| compound | symmetry | method | remark | magnetic moment per atom [μB/atom] |
|---|---|---|---|---|
| Mn3O4Sr | Cc, #9 | r²SCAN+U | - | 0.00 |
| BiCa2In5 | Pbam, #55 | DFT-r2SCAN | - | 0.00 |
| MoN4SrZn2 | P212121, #19 | DFT-r2SCAN | - | 0.00 |
| Mg2Ti3 | P4/nmm, #129 | DFT-r2SCAN | - | 0.00 |
| BaOTi | Cmcm, #63 | DFT-r2SCAN | the magnetic order is undecided | 0.01 |
| MgHg2As2 | P42/nmc | r²SCAN+rVV10 | - | 0.00 |
| Y4Co3RuO14 | R-3m | r²SCAN+U | - | 0.00 |
| GaMn4V3 | Im-3m, #229 | DFT-PBEsol | - | 0.24 |
| Ga2MnSi3 | P21/c, #14 | DFT-r2SCAN | - | 0.00 |
| CaFeNiO6Sm | P21, #4 | r²SCAN+U | 4f moments left out | 0.50 |
| Bi2CoO5 | P21, #4 | r²SCAN+U+rVV10 | - | 0.00 |
| Mn4O5Zn | P63mc, #186 | r²SCAN+U | - | 0.00 |